DFT results

PBEsol ΔSCF on r2SCAN geometries run on monoclinic ZrO2 [P21/c, No. 14], F–vacancy complex (F_O–Va_Zr), charge -3, on the O site with 3 Zr at 2.05 to 2.16 Å, atom: F with 2 Zr at 2.08 to 2.18 Å and 2 O at 2.52 to 2.69 Å, part of the defect (remark: such values missed their lab check, which had only other elements) finished: F 1s core-level binding energy shift relative to substitutional F on the O site in charge state +1 = -1.76 eV
scalar-relativistic r2SCAN run on an isolated pair of neutral Br and Hf atoms, lowest electronic state found, classical scattering by the repulsive part of the potential, by centre-of-mass energy (remark: not checked against measurements) finished: momentum-transfer cross section at 100 eV = 4.92 Å², momentum-transfer cross section at 300 eV = 3.11 Å², momentum-transfer cross section at 1000 eV = 1.73 Å², momentum-transfer cross section at 3000 eV = 0.969 Å²
rev-vdW-DF2//r2SCAN+rVV10 run on NiCl2(10-14), reaction Ni(acac)2* → Ni vacancy + Ni(acac)2(g) at a top Ni atom (originally bonded to 5 Cl), 1.44 nm² cell (remark: not checked against measurements; another spin state is close in energy; its electronic state is in doubt) finished: etch product desorption energy = 1.15 eV
r2SCAN ΔSCF on r2SCAN+rVV10 geometries run on bare, unpassivated (0001) surface of the α polymorph of Al2O3, C atom (bonded to 3 H and C; C-C 1.48 Å) of intact adsorbed acetone, 0.73 nm⁻² coverage (remark: not checked against measurements) finished: core-level C 1s binding-energy shift (relative to C bonded to 3 H and C in gaseous acetone) = -0.21 eV, initial-state part of the C 1s shift (relative to C bonded to 3 H and C in gaseous acetone) = 0.86 eV, final-state (screening) part of the C 1s shift (relative to C bonded to 3 H and C in gaseous acetone) = -1.07 eV
r2SCAN with semicore states run on amorphous In-Ga-Zn oxide (In:Ga:Zn = 2:1:2), O atom (bonded to 1 In, 1 Ga and 2 Zn at 1.87 to 2.15 Å), defect-free, quenched sample 4 (remark: such values missed their lab check; a learned potential made the glass) finished: electric quadrupole coupling constant C_Q of the O-17 nucleus = -1.53 MHz
rev-vdW-DF2 run on TiSi2 (131) [Fddd, No. 70], outer planes as cut: TiSi2/TiSi2/TiSi2/TiSi2 at depths of 0.0/0.6/2.3/2.9 Å, axes: 4.8 × 8.3 × 8.5 Å (remark: not checked against measurements) finished: work function Φ = 4.4 eV [observed: TiSi2 (Fddd): work function 3.95 eV]
DD-PBE0 on HSE06 geometries run on 4H-SiC, Cr incorporated on the Si sublattice (Cr_Si), 4H polytype, q = +1, S = 1/2, hexagonal Si site, near-C1 symmetry finished: combined contribution of all carbon atoms to the net spin magnetisation = -0.22 electrons, combined contribution of all chromium atoms to the net spin magnetisation = 1.16 electrons, combined contribution of all silicon atoms to the net spin magnetisation = 0.06 electrons
DFT (r2SCAN) run on single O atom inserted into amorphous Ta4N5, in one cell, at the highest saddle of the easiest endless path, with nearby atoms Ta 1.96, Ta 2.05, Ta 2.11, N 2.15 Å away (remark: a learned potential made the glass; no mode is imaginary here, as the unstable one also moves the host) finished: lowest of the three O vibrational frequencies with host atoms fixed = 373 cm-1, median of the three oxygen vibration frequencies in the frozen-host approximation = 527 cm-1, frequency of the highest of three localized O vibrations with the host held fixed = 718 cm-1